Computed values

## MnFe₆PtN₂ [P4/mmm, #123]
GGA-PBE results
cell volume per atom: 11.3 Å³ per atom

## scheelite SrWO4 [I41/a]
HSE06 results
calculated smallest valence-to-conduction band separation at the same k-point: 6.07 eV

## Cr₃WO₆ [R-3, #148]
r2SCAN+U results
formation energy from the elements: -2.10 eV/atom

## CuNi₃O₄ [P4/mmm, #123]
r²SCAN results
ρ_calc: 6.93 g cm⁻³
cohesion energy: 4.66 eV/atom
Fermi-level density of states: 0.177 per eV per atom

## manganous oxide [P4₂/mnm, #136]
r2SCAN+U results
maximum atomic magnetic moment μ_max: 3.99 μB
magnetization: 0.00 T
E(lowest non-FM order) − E(FM): -126 meV per magnetic atom
experimental value: MnO (phase not stated): ordered moment = 4.58 μB (for Mn, type-II antiferromagnetic phase)

## Mn₂IrTe [P4/nmm, #129]
r²SCAN results
maximum atomic magnetic moment μ_max: 3.74 μB
magnetization: 0.00 T
absolute DOS spin polarization at E_F: 0.0 %
E(lowest non-FM order) − E(FM): -237.1 meV per magnetic atom

## Mn₂AsP [Pmma, #51]
r²SCAN results
cell volume per atom: 16.1 Å³ per atom

## Cr₃O₂ [Cccm, #66]
r²SCAN results
minimum matching area on Fe(001) within 2% lattice mismatch: 98 Å²
epitaxial strain on Fe(001) (best simple match): 17.9 %

## MnBe [Pm-3m, #221]
r²SCAN results
maximum atomic magnetic moment μ_max: 2.79 μB
magnetization: 1.59 T
absolute DOS spin polarization at E_F: 53 %
E(lowest non-FM order) − E(FM): 53 meV per magnetic atom

## Mn₄Ni₅Be [P4/mmm, #123]
r²SCAN results
strain ε of the best symmetry-retaining coincidence lattice with Si(001): 5.1 %
minimum matching area on Si(001) within 2% lattice mismatch: 59 Å²
in-plane strain for the best simple symmetry-conserving match to the silicon (001) substrate: 5.1 %
epitaxial strain on Si(001) (best simple match): 5.1 %

## MnNi3Ga [I4mm]
r²SCAN results
maximum atomic magnetic moment μ_max: 3.57 μB
magnetization: 0.96 T
absolute DOS spin polarization at E_F: 27 %
E(lowest non-FM order) − E(FM): 4 meV per magnetic atom

## Ag₂FeF₆ [P4₂/m, #84]
r2SCAN+U results
net magnetization: 0.00 Bohr magnetons per atom